compound	system	method	remark	result
bare Ru(0001) surface	reaction phenol → C6H5O* + H* (by C-H scission), lateral cell area: 1.01 nm²	r²SCAN+rVV10	-	atoms-in-molecules (AIM) charge of the reacting Ru atom at the transition state 0.10 e; atoms-in-molecules (AIM) charge of the reacting C atom at the transition state -0.23 e; atoms-in-molecules (AIM) charge of the reacting H atom at the transition state -0.06 e
methylated amorphous SiO2 (a model of SiOCH), with 2.8 Si-CH3 and 1.4 OH per nm², carrying the product of O-H* + RuCpEt(CO)2 → O-RuEt(CO)2* + CpH	reaction RuEt(CO)2* + H2 → RuH(CO)2* + C2H6, lateral cell area: 1.45 nm²	r²SCAN+rVV10	one patch of a glass that a learned potential made; the slab may have a lower form	atoms-in-molecules (AIM) charge of the reacting Ru atom at the transition state 0.96 e; atoms-in-molecules (AIM) charge of the reacting C atom at the transition state -0.12 e
bare Cu(111) surface	reaction Ru(EtCp)2 → Ru(EtCp)* + EtCp* (Ru(EtCp)2 = bis(ethylcyclopentadienyl)ruthenium) at a full inhibitor layer of trichloro(propyl)silane (bound by Si(nPr)Cl3 → SiC3H7Cl2* + Cl*; 2.0 per nm²), less one molecule per cell,, lateral cell area: 1.48 nm²	r²SCAN+rVV10	an unconfirmed saddle; the inhibitors move aside, over an unknown barrier	atoms-in-molecules (AIM) charge of the reacting Ru atom at the transition state 0.55 e